First-principles data

* NbWSe$_{4}$ (space group Pmma, no. 51), Sb$_{\mathrm{Se}}$ (next to 1 Nb and 2 W), substitution level 1/16: PBE+D3(BJ) energy of substitution 1.8 eV
* ZrN (space group I4/mmm), Hf substituting for Zr, under +3% of biaxial strain in the (001) plane, 1 in 16: PBE (remark: doubtful) energy of substitution 0.0 eV
* cubic CsLiMoO$_{4}$, Mg$_{\mathrm{Li}}$, substitution level 1/4: PBEsol energy of substitution 0.9 eV
* Zr$_{3}$Si$_{5}$C$_{8}$ (space group P$\bar{4}$, no. 81), Sb$_{\mathrm{Si}}$ (site 4 of 4), substitution level 1/10: PET-OMat-S+D3(BJ) (machine-learned potential) energy of substitution 1.9 eV
* TaMoS$_{4}$ (space group P$\bar{6}$m2, no. 187), Nb$_{\mathrm{Mo}}$, substitution level 1/4: PBEsol (remark: doubtful: it includes the strain energy of another functional's geometry) energy of substitution -0.6 eV
* SnGe$_{3}$ (space group Fmm2, no. 42), As$_{\mathrm{Sn}}$, substitution level 1/8: AM05 (remark: doubtful: it includes the strain energy of another functional's geometry) energy of substitution 0.3 eV
* WMoSi$_{4}$ (space group P2, no. 3), Nb$_{\mathrm{W}}$ (site 2 of 2), substitution level 1/6: MACE-MPA-0 (machine-learned potential) energy of substitution -0.8 eV
* In2PSb (space group R3m), As substituting for P, 1 in 7: PBE energy of substitution -0.2 eV
* cubic SiP$_{2}$, Sb$_{\mathrm{Si}}$, substitution level 1/8: PBEsol energy of substitution 1.6 eV
* Pt$_{3}$SSe$_{3}$Te$_{2}$ (space group P3m1, no. 156), Sb$_{\mathrm{Se}}$ (site 3 of 3), substitution level 1/12: optB88-vdW (remark: doubtful: it includes the strain energy of another functional's geometry) energy of substitution 0.3 eV
* Ba$_{5}$Si$_{3}$ (space group P4/ncc, no. 130), Ga$_{\mathrm{Si}}$ (next to 1 Si), substitution level 1/12: MACE-MPA-0 (machine-learned potential) energy of substitution 0.1 eV
* delta-TiH2 (space group Fm-3m), Fe substituting for Ti, 1 in 8: PET-OMat-S (machine-learned potential) energy of substitution 1.8 eV